DFT results

compound, symmetry, method, remark, energy of formation [eV/atom], expt.
Au2ZnGeTe2Se2, P1, PBEsol, -, -0.12, -
chalcopyrite silver indium telluride, -, r2SCAN, -, -0.37, formation enthalpy = -123 kJ/mol
triclinic Li2Na2ZrS3Se, P1, r2SCAN, -, -1.43, -
monoclinic Hg2ZnSeTe2, Cm, PET-OMat-S (machine-learned potential), -, -0.29, -
tetragonal ScNiRhSi2, I-4m2, SevenNet-l3i5 (machine-learned potential), -, -0.92, -
tetragonal Ba2VS2Se2, I4/mmm, HSE06, -, -1.71, -
α-rubidium telluride, Pnma, LDA, -, -1.12, -
hexagonal Sc2Ni2GeSi, P-6m2, HSE06, doubtful: it includes the strain energy of another functional's geometry, -0.84, -
hexagonal ScSeH, P-6m2, r2SCAN, -, -1.42, -
rhombohedral ordered Ba0.5Ca0.5S, R-3m, PBEsol, -, -2.15, -
monoclinic VW2, C2/m, HSE06, -, -0.10, -
monoclinic InGa3NSb3, Cm, MACE-MPA-0 (machine-learned potential), -, 0.14, -
orthorhombic Ca6Cu2AuBi3, Immm, PBEsol, -, -0.58, -
cubic NaCaAs, F-43m, PET-OMat-S+D3(BJ) (machine-learned potential), -, -0.87, -
orthorhombic SrMgZn2H4F4, Cmmm, PET-MAD-S 1.6+D3(BJ) (machine-learned potential), -, -1.69, -
tetragonal TiAuGa2, P4/mmm, HSE06, -, -0.43, -